Computed values

When AgAuCl₆ (P312, no. 149) is calculated with LDA (remark: without LO-TO splitting), the highest zone-center phonon frequency is 291 cm⁻¹. When B₃Ir₂ (P6₃/mmc, no. 194) is calculated with GGA-PBEsol (remark: without LO-TO splitting), the highest zone-center phonon frequency is 671 cm⁻¹. We ran r²SCAN on AlMn₃V₂ (Cmmm, no. 65) (under uniaxial strain of +1.6% in the [100] direction, other dimensions fixed) (remark: doubtful) and found that its lowest optical phonon at the zone centre (negative if imaginary) is 122.8 cm⁻¹. When AlSe₄W (Cmmm, no. 65) is calculated with r²SCAN-L, the volume is 22.6 Å³ per atom.